{"formula": "LaPtAl₂Ge", "sg": "I4mm", "xc": "DFT (r2SCAN)", "La 5d projected DOS at the Fermi level (states/eV per La atom)": 0.36, "La 4f projected DOS at the Fermi level (states/eV per La atom)": 0.064, "Pt 5d projected DOS at the Fermi level (states/eV per Pt atom)": 0.11, "Al 3p projected DOS at the Fermi level (states/eV per Al atom)": 0.19, "Ge 4s projected DOS at the Fermi level (states/eV per Ge atom)": 0.013, "Ge 4p projected DOS at the Fermi level (states/eV per Ge atom)": 0.15}
{"formula": "Ba₂Ag", "sg": "Pnma", "xc": "r2SCAN+rVV10", "Ba 5d projected DOS at the Fermi level (states/eV per Ba atom)": 1.03, "Ag 4d projected DOS at the Fermi level (states/eV per Ag atom)": 0.026}
{"formula": "Ac₂IrHg", "sg": "R3̄m", "xc": "DFT (r2SCAN)", "Ac 6d projected DOS at the Fermi level (states/eV per Ac atom)": 0.87, "Ac 5f projected DOS at the Fermi level (states/eV per Ac atom)": 0.16, "Ir 5d projected DOS at the Fermi level (states/eV per Ir atom)": 0.19, "Hg 5d projected DOS at the Fermi level (states/eV per Hg atom)": 0.010}
{"formula": "Y2CoSn3", "sg": "Cm", "xc": "DFT (r2SCAN)", "Y 4d projected DOS at the Fermi level (states/eV per Y atom)": 0.59, "Co 3d projected DOS at the Fermi level (states/eV per Co atom)": 0.84, "Sn 5s projected DOS at the Fermi level (states/eV per Sn atom)": 0.032, "Sn 5p projected DOS at the Fermi level (states/eV per Sn atom)": 0.24}
{"formula": "Zr₃Ru₂RhGa₃", "sg": "P6̄2m", "xc": "DFT (r2SCAN)", "Zr 4d projected DOS at the Fermi level (states/eV per Zr atom)": 0.71, "Ru 4d projected DOS at the Fermi level (states/eV per Ru atom)": 0.61, "Rh 4d projected DOS at the Fermi level (states/eV per Rh atom)": 0.68, "Ga 4s projected DOS at the Fermi level (states/eV per Ga atom)": 0.028, "Ga 4p projected DOS at the Fermi level (states/eV per Ga atom)": 0.49}
{"formula": "Ni2Pt9Zn", "sg": "P4/mmm", "xc": "DFT (r2SCAN)", "Ni 3d projected DOS at the Fermi level (states/eV per Ni atom)": 1.76, "Pt 5d projected DOS at the Fermi level (states/eV per Pt atom)": 0.91, "Zn 3d projected DOS at the Fermi level (states/eV per Zn atom)": 0.010}
{"formula": "RhIr₃", "sg": "Pm3̄m", "xc": "DFT (r2SCAN)", "Rh 4d projected DOS at the Fermi level (states/eV per Rh atom)": 0.86, "Ir 5d projected DOS at the Fermi level (states/eV per Ir atom)": 0.92}
{"formula": "Ba₂Ni₂Zn₇", "sg": "P1̄", "xc": "DFT (r2SCAN)", "Ba 5d projected DOS at the Fermi level (states/eV per Ba atom)": 0.71, "Ni 3d projected DOS at the Fermi level (states/eV per Ni atom)": 0.46, "Zn 3d projected DOS at the Fermi level (states/eV per Zn atom)": 0.007}
{"formula": "MgPt₇Si₂", "sg": "I4/mmm", "xc": "DFT (r2SCAN)", "Pt 5d projected DOS at the Fermi level (states/eV per Pt atom)": 0.41, "Si 3p projected DOS at the Fermi level (states/eV per Si atom)": 0.22}
{"formula": "Ag3ReBr6Cl2", "sg": "C2/m", "xc": "r2SCAN+rVV10", "Ag 4d projected DOS at the Fermi level (states/eV per Ag atom)": 0.42, "Re 5d projected DOS at the Fermi level (states/eV per Re atom)": 0.65, "Br 4p projected DOS at the Fermi level (states/eV per Br atom)": 0.25, "Cl 3p projected DOS at the Fermi level (states/eV per Cl atom)": 0.50}
{"formula": "V₁₂FeSn₃", "sg": "Pmmm", "xc": "DFT (r2SCAN)", "V 3d projected DOS at the Fermi level (states/eV per V atom)": 1.15, "Fe 3d projected DOS at the Fermi level (states/eV per Fe atom)": 0.79, "Sn 5s projected DOS at the Fermi level (states/eV per Sn atom)": 0.014, "Sn 5p projected DOS at the Fermi level (states/eV per Sn atom)": 0.14}
{"formula": "Co2SbTe2", "sg": "P63/mmc", "xc": "r2SCAN+rVV10", "Co 3d projected DOS at the Fermi level (states/eV per Co atom)": 0.73, "Sb 5s projected DOS at the Fermi level (states/eV per Sb atom)": 0.018, "Sb 5p projected DOS at the Fermi level (states/eV per Sb atom)": 0.20, "Te 5s projected DOS at the Fermi level (states/eV per Te atom)": 0.022, "Te 5p projected DOS at the Fermi level (states/eV per Te atom)": 0.34}
{"formula": "Ba₂AgIn₃Al₄", "sg": "P4̄m2", "xc": "DFT (r2SCAN)", "Ba 5d projected DOS at the Fermi level (states/eV per Ba atom)": 0.37, "Ag 4d projected DOS at the Fermi level (states/eV per Ag atom)": 0.067, "In 5s projected DOS at the Fermi level (states/eV per In atom)": 0.015, "In 5p projected DOS at the Fermi level (states/eV per In atom)": 0.24, "Al 3p projected DOS at the Fermi level (states/eV per Al atom)": 0.34}
{"formula": "Zr₂CuAs₃", "sg": "P4̄m2", "xc": "DFT (r2SCAN)", "Zr 4d projected DOS at the Fermi level (states/eV per Zr atom)": 0.39, "Cu 3d projected DOS at the Fermi level (states/eV per Cu atom)": 0.14, "As 4s projected DOS at the Fermi level (states/eV per As atom)": 0.006, "As 4p projected DOS at the Fermi level (states/eV per As atom)": 0.22}
{"formula": "LaMn2AsN2", "sg": "P21/m", "xc": "DFT (r2SCAN)", "La 5d projected DOS at the Fermi level (states/eV per La atom)": 0.076, "La 4f projected DOS at the Fermi level (states/eV per La atom)": 0.030, "Mn 3d projected DOS at the Fermi level (states/eV per Mn atom)": 0.37, "As 4s projected DOS at the Fermi level (states/eV per As atom)": 0.007, "As 4p projected DOS at the Fermi level (states/eV per As atom)": 0.059, "N 2p projected DOS at the Fermi level (states/eV per N atom)": 0.088}
{"formula": "MgHf₂Pt₉", "sg": "P4/mmm", "xc": "DFT (r2SCAN)", "Hf 5d projected DOS at the Fermi level (states/eV per Hf atom)": 0.14, "Pt 5d projected DOS at the Fermi level (states/eV per Pt atom)": 0.62}